First-principles data

Q: What does ωB97M-V//r2SCAN+rVV10 give for the reaction O-Mn(EtCp)* + N2H4 → O-Mn(NHNH2)* + EtCpH (co-reactant's ligand exchange; following O-H* + Mn(EtCp)2 → O-Mn(EtCp)* + EtCpH; the grafted Mn is bonded to one O and one OH of the surface) on α-cristobalite SiO2(101) terminated by 4.9 non-geminal single silanol groups per nm² (1.63 nm² cell) (remark: not checked against measurements)?
A: The adsorption energy before reaction (negative if bound) is -0.92 eV, the reaction energy (from the separated reactants to the separated products) is 0.96 eV, the reaction energy (from the separated reactants to the adsorbed products, before desorption) is -0.02 eV and the desorption energy of the gaseous product is 0.98 eV.

Q: What does ωB97M-V//r2SCAN+rVV10 give for the ligand transfer F* + SiHCl(CH3)2 → H* + SiFCl(CH3)2, which hands H to a top Hf atom (originally bonded to 5 F and 3 O) on fluorinated monoclinic HfO2(-111), with 18.3 F per nm² (1.31 nm² cell) (remark: not checked against measurements; the starting site has a lower form; the surface is metastable, as it has a lower form)?
A: The adsorption energy before reaction (negative if bound) is -0.67 eV, the reaction energy (from the separated reactants to the adsorbed products, before desorption) is 0.19 eV and the reaction energy (from the separated reactants to the separated products, in the surface's lowest form found) is 0.45 eV.

Task: estimate the ωB97M-V//r2SCAN+rVV10 result for the reaction OH* + NH3 → NH2* + H2O (surface group's replacement) on hydroxylated bixbyite In2O3(111), with 3.4 bridging OH per nm² (1.78 nm² cell) (remark: not checked against measurements).
Answer: adsorption energy before reaction (negative if bound) -1.07 eV, reaction energy (from the separated reactants to the separated products) 0.29 eV, reaction energy (from the separated reactants to the adsorbed products, before desorption) -0.45 eV and desorption energy of the gaseous product 0.74 eV

Task: estimate the HSE06-D3(BJ)//r2SCAN+rVV10 with a ωB97M-V cluster correction result for the etch step (*Si)2SiBr2 + Br2(g) → (*Si)SiBr3 + *SiBr (Br2 breaking the Si-Si back bond; once the site has reacted with 1 Br2) on Si(100)-(2×1), with one Br on each dimer atom (1.18 nm² cell) (remark: not checked against measurements; includes the strain of a crowded layer; one ligand starts as a bridge to another atom).
Answer: adsorption energy before reaction (negative if bound) -0.32 eV

Q: What does HSE06-D3(BJ)//r2SCAN+rVV10 give for the reaction B2H6(g) → BH3* + BH3* (dissociative adsorption; the two halves go to neighbouring atoms of two dimers in one row) at whichever two nearby dimer atoms give the lowest path (bare Ge and bare Ge) on clean Ge(001) 2×1 (2.56 nm² cell) (remark: not checked against measurements)?
A: The adsorption energy before reaction (negative if bound) is -0.43 eV, the reaction energy (from the separated reactants to the product) is -0.09 eV and the reaction energy (from the separated reactants to the product, at the best site found) is -0.41 eV.

Task: estimate the HSE06-D3(BJ)//r2SCAN+rVV10 result for the ligand transfer F* + NbCl5 → Cl* + NbFCl4, which hands Cl to the added Zr atom (originally bonded to 6 F) on β-ZrF4(100) with one ZrF4 adunit (1.54 nm² cell) (remark: not checked against measurements).
Answer: adsorption energy before reaction (negative if bound) -1.04 eV, reaction energy (from the separated reactants to the separated products) 0.06 eV, reaction energy (from the separated reactants to the adsorbed products, before desorption) -1.09 eV and desorption energy of the gaseous product 1.15 eV

Q: What does rev-vdW-DF2//r2SCAN+rVV10 give for the reaction SiH3CH3(g) → SiH2CH3* + H* (dissociative adsorption; SiH2CH3 goes to the Ge atom and H to the Sn atom) at the two atoms of one dimer (bare Ge and bare Sn) on otherwise H-terminated Ge(001)-(2×1) (2.56 nm² cell) (remark: not checked against measurements)?
A: The adsorption energy before reaction (negative if bound) is -0.42 eV and the reaction energy (from the separated reactants to the product) is -1.01 eV.

Q: What does HSE06-D3(BJ)//r2SCAN+rVV10 give for the etch step (*N)2GeF2 + HCl(g) → (*N)GeClF2 + *NH (HCl breaking the Ge-N back bond; once the site has reacted with 1 HF; Ge in place of the reacting Si atom; the site also has a dative bond to *NH2) on β-Si3N4(0001) with 6.0 NH2 and 6.0 NH per nm² (1.50 nm² cell) (remark: not checked against measurements; a proton is already shared or passed in the adsorbed state)?
A: The adsorption energy before reaction (negative if bound) is -1.22 eV.

Task: estimate the rev-vdW-DF2//r2SCAN+rVV10 result for the reaction AsH3(g) + Cl* → AsH2* + HCl(g) (exchange with a surface group; the molecule's H atom bonds to the surface group's Cl atom, and the rest of the molecule stays on the surface) at a surface Ga atom on otherwise clean GaP(001)(2×4) terminated by heterodimers (a neighbouring P bears H, 2.36 nm² cell) (remark: not checked against measurements; includes a rearrangement of the surface; that state lies past the path's highest saddle).
Answer: adsorption energy before reaction (negative if bound) -0.73 eV

Task: estimate the HSE06-D3(BJ)//r2SCAN+rVV10 result for the reaction O-AlMe(OiPr)* + O3 → O-Al(OiPr)(OOOMe)* (oxidant's insertion; following O-H* + AlMe2(OiPr) → O-AlMe(OiPr)* + CH4; the grafted Al is bonded to one O and one OH of the surface) on hydroxylated α-Al2O3(0001) surface (15.3 bridging OH nm⁻²) (1.37 nm² cell) (remark: not checked against measurements).
Answer: adsorption energy before reaction (negative if bound) -0.27 eV

Q: What does RPBE//r2SCAN+rVV10 give for the reaction CBr4(g) → CBr3* + Br* (dissociative adsorption; CBr3 goes to the P atom and Br to the In atom) at two bonded surface atoms (bare In and bare P) on clean InP(110) surface (1.47 nm² cell) (remark: not checked against measurements)?
A: The adsorption energy before reaction (negative if bound) is 0.10 eV and the reaction energy (from the separated reactants to the product) is -1.17 eV.

Q: What does HSE06-D3(BJ)//r2SCAN+rVV10 give for the reaction OH* + MeOH → OMe* + H2O (surface group's replacement) on wurtzite-phase ZnO(0001) ALD starting surface with 5.6 bridging hydroxyls (OH) per nm² (1.08 nm² cell) (remark: not checked against measurements; the polar slab has an unscreened field)?
A: The adsorption energy before reaction (negative if bound) is -0.97 eV and the reaction energy (from the separated reactants to the separated products, at the best site found) is -0.11 eV.

Task: estimate the ωB97M-V//r2SCAN+rVV10 result for the reaction SiH2Cl2(g) + H* → SiH2Cl* + HCl(g) (exchange with a surface group; the molecule's Cl atom bonds to the surface group's H atom, and the rest of the molecule stays on the surface) at a surface Ga atom on GaN(0001):H (H on three top atoms in four, 1.05 nm² cell) (remark: not checked against measurements).
Answer: adsorption energy before reaction (negative if bound) -0.80 eV, reaction energy (from the separated reactants to the separated products) 0.69 eV, reaction energy (from the separated reactants to the adsorbed products, before desorption) -0.15 eV and desorption energy of the gaseous product 0.84 eV

Q: What does rev-vdW-DF2//r2SCAN+rVV10 give for the reaction PH3(g) + CH3* → PH2* + CH4(g) (exchange with a surface group; the molecule's H atom bonds to the surface group's C atom, and the rest of the molecule stays on the surface) at a surface In atom at the trench's edge on otherwise bare β2(2×4)-reconstructed InAs(001) surface (a neighbouring As bears H, 2.96 nm² cell) (remark: not checked against measurements)?
A: The adsorption energy before reaction (negative if bound) is -0.55 eV, the reaction energy (from the separated reactants to the separated products) is -0.52 eV, the reaction energy (from the separated reactants to the separated products, at the best site found) is -0.90 eV, the reaction energy (from the separated reactants to the adsorbed products, before desorption) is -0.71 eV and the desorption energy of the gaseous product is 0.20 eV.

Task: estimate the ωB97M-V//r2SCAN+rVV10 result for the ligand transfer F* + TiCl4 → Cl* + TiFCl3, which hands Cl to a top Al atom (originally bonded to 6 F; already with 1 Cl in place of as many F) on sixfold-coordinated site on the α-AlF3 (01-12) surface (1.92 nm² cell) (remark: not checked against measurements).
Answer: adsorption energy before reaction (negative if bound) -1.57 eV

Task: estimate the HSE06-D3(BJ)//r2SCAN+rVV10 result for the reaction Cl(g) + H* → HCl(g) (abstraction by a radical) at a surface Si atom on H-passivated Si(111) (1.15 nm² cell) (remark: not checked against measurements; other bonds change too; the surface has already gained unpaired spins).
Answer: adsorption energy before reaction (negative if bound) -1.58 eV

Task: estimate the HSE06-D3(BJ)//r2SCAN+rVV10 result for the etch step (*NH)(*O)Si(OH)2 + H2O(g) → (*NH)Si(OH)3 + *OH (H2O breaking the Si-O back bond, with a neighbouring group of the surface as the proton's relay; once the site has reacted with 1 H2O) on amorphous Si2N2O terminated with 1.7 NH2, 3.4 OH and 3.4 NH groups per nm² (at the Si that starts bonded to O at 1.62, O at 1.63, O at 1.66 and N at 1.71 Å, whose 1.66 Å bond breaks, 1.18 nm² cell) (remark: not checked against measurements; one patch of a glass that a learned potential made; one site of one small amorphous model; the surface is metastable, as it has a lower form).
Answer: adsorption energy before reaction (negative if bound) -0.73 eV and reaction energy (from the separated reactants to the product, at the best site found) -0.16 eV

Q: What does HSE06-D3(BJ)//r2SCAN+rVV10 give for the reaction N2H4(g) + H* → N2H3* + H2(g) (exchange with a surface group; the molecule's H atom bonds to the surface group's H atom, and the rest of the molecule stays on the surface) at a surface Al atom on otherwise clean AlN(11-20) (1.07 nm² cell) (remark: not checked against measurements)?
A: The adsorption energy before reaction (negative if bound) is -2.42 eV, the reaction energy (from the separated reactants to the separated products) is -1.34 eV, the reaction energy (from the separated reactants to the adsorbed products, before desorption) is -1.59 eV and the desorption energy of the gaseous product is 0.25 eV.

Q: What does RPBE//r2SCAN+rVV10 give for the reaction Cu(acac)2 → Cu(acac)* + acac* (dissociative adsorption) on unpassivated Ir(111) surface (1.02 nm² cell) (remark: not checked against measurements; a bond of the adsorbed molecule has already changed)?
A: The adsorption energy before reaction (negative if bound) is 0.55 eV.

Task: estimate the r2SCAN+rVV10 result for the etch step F2(g) → F (on 1 O) + F (on 1 Ti) (F2 breaking its F-F bond) on clean anatase TiO2(101) surface (1.16 nm² cell) (remark: not checked against measurements).
Answer: adsorption energy before reaction (negative if bound) -0.30 eV and reaction energy (from the separated reactants to the product) -2.15 eV

Q: What does HSE06-D3(BJ)//r2SCAN+rVV10 give for the reaction O-H* + GaMe3 → O-GaMe2* + CH4 (first ligand exchange) on amorphous InGaZnO4 with 6.9 OH per nm² (1.16 nm² cell) (remark: not checked against measurements; one patch of a glass that a learned potential made)?
A: The adsorption energy before reaction (negative if bound) is -1.31 eV, the reaction energy (from the separated reactants to the separated products) is -2.02 eV, the reaction energy (from the separated reactants to the adsorbed products, before desorption) is -2.31 eV and the desorption energy of the gaseous product is 0.28 eV.

Q: What does HSE06-D3(BJ)//r2SCAN+rVV10 give for the ligand transfer O* + TiF4 → O-TiF3* + F*, which hands F to a top Mg atom (originally bonded to 5 O) on MgO(100) at zero adsorbate coverage (1.41 nm² cell) (remark: not checked against measurements)?
A: The adsorption energy before reaction (negative if bound) is -2.57 eV and the reaction energy (from the separated reactants to the product) is -0.23 eV.

Q: What does ωB97M-V//r2SCAN+rVV10 with a CCSD(T) cluster correction give for the etch step (*GeH)(*Si)2Si(OH) + HCl(g) → (*GeH)(*Si)SiCl(OH) + *SiH (HCl breaking the Si-Si back bond) on Si0.5Ge0.5(100): OH on each dimer Si, H on each dimer Ge, on alternate sides of the row (at a site where one Si atom starts bonded to O at 1.66, Si at 2.35, Si at 2.37, Ge at 2.47 Å, 1.22 nm² cell) (remark: not checked against measurements; one random arrangement of the alloy)?
A: The adsorption energy before reaction (negative if bound) is -0.41 eV and the reaction energy (from the separated reactants to the product) is -0.61 eV.